| Crystal | System | Functional | Remark | Result |
|---|---|---|---|---|
| NH$_{2}$/NH-terminated β-Si$_{3}$N$_{4}$(0001) (6.0 NH$_{2}$ nm⁻², 6.0 NH nm⁻²) | reaction N-H* + HfCp(NMe2)3 → N-Hf(NMe2)3* + CpH (first ligand exchange), surface cell area 1.50 nm² | ωB97M-V//r²SCAN+rVV10 | r2SCAN+rVV10 missed its lab check on barriers; a higher saddle may lie on the way | E$_{a}$ from the adsorbed state 2.34 eV; E$_{TS}$ relative to separated reactants 1.48 eV; activation energy of the reverse reaction starting from the adsorbed products 1.57 eV; overall activation energy, largest rise from any state to a later one, with desorption included 2.34 eV |
| Si(001) 2×1 surface without co-adsorbates | reaction SiCl3* → SiCl2* + Cl* (decomposition of an adsorbed fragment; the group's Cl moves to a surface Si atom that is two bonds from its site, and its Si atom bonds to a surface Si atom that is two bonds from its site) at the two atoms of one dimer (Si-SiCl3 and Si-Cl), surface cell area 2.36 nm² | RPBE//r²SCAN+rVV10 | r2SCAN+rVV10 missed its lab check on barriers; a state with two lone dangling bonds may have a lower, spin-polarized form | activation barrier 0.87 eV; backward reaction barrier 1.24 eV |
| amorphous HfO$_{2}$ with 6.7 OH/nm² | reaction O-H* + SiH3Me → O-SiH2Me* + H2 (SiH3Me = methylsilane), 1.19 nm² surface unit cell | optB88-vdW//r²SCAN+rVV10 | r2SCAN+rVV10 missed its lab check on barriers; one patch of a glass that a learned potential made; other bonds change too | activation barrier relative to the adsorbed state 0.83 eV; E$_{TS}$ relative to the separated reactants 0.19 eV |
| hydroxylated anatase TiO$_{2}$(001) with 4.7 terminal OH/nm² | reaction O-H* + O-Ti(OiPr)3* → (O)2Ti(OiPr)2* + iPrOH (later ligand exchange; following O-H* + Ti(OiPr)4 → O-Ti(OiPr)3* + iPrOH; the grafted Ti is bonded to one O and one OH of the surface), surface cell area 1.28 nm² | RPBE//r²SCAN+rVV10 | r2SCAN+rVV10 missed its lab check on barriers | activation barrier 0.01 eV; activation energy of the reverse reaction starting from the adsorbed products 0.06 eV; overall activation energy, largest rise from any state to a later one, with desorption included 0.20 eV |
| stepped (000$\bar{1}$) surface of 4H-SiC (bilayer step height), all other surface sites capped by H | reaction CH3* + H* → CH2* + H2(g) (elimination from an adsorbed fragment; the group's H leaves with the other site's H, and its C atom bonds to that site) at two neighbouring atoms of a step's edge (Si-CH3 and Si-H), surface cell area 2.62 nm² | ωB97M-V//r²SCAN+rVV10 | not checked against measurements | activation barrier 4.17 eV; activation energy of the reverse reaction starting from the adsorbed products 1.39 eV |
| α-quartz SiO$_{2}$(0001) slab terminated with 9.7 fluorine atoms per nm² | etch step (*O)2SiF2 + HF(g) + HF(g) → (*O)SiF3 + *OH + HF(g) (HF breaking the Si-O back bond, with a second HF as the proton's relay), 1.44 nm² supercell | HSE06-D3(BJ)//r²SCAN+rVV10 with a CCSD(T) cluster correction | r2SCAN+rVV10 missed its lab check on barriers | E$_{a}$ (from the adsorbed state) 1.26 eV; TS energy relative to isolated reactants 0.79 eV; reverse barrier height measured from the adsorbed product state 0.99 eV |
| amorphous Al2O3 with 7.2 OH per nm² | reaction AsH3 → AsH2* + H* (with the H going to the surface's O), 1.11 nm² cell | HSE06-D3(BJ)//r²SCAN+rVV10 | r2SCAN+rVV10 missed its lab check on barriers; a lower path may exist; one patch of a glass that a learned potential made; the slab has a lower form | activation barrier relative to the adsorbed state 1.29 eV; E$_{TS}$ relative to the separated reactants 0.81 eV |
| bare W(110) | reaction Mo(cht)(CO)3 → C10H7MoO3* + H* (by C-H scission; Mo(cht)(CO)3 = tricarbonyl(cycloheptatriene)molybdenum), 1.13 nm² cell | rev-vdW-DF2//r²SCAN+rVV10 | r2SCAN+rVV10 missed its lab check on barriers; the adsorbed molecule has a nearly broken bond | activation barrier relative to the adsorbed state 0.50 eV |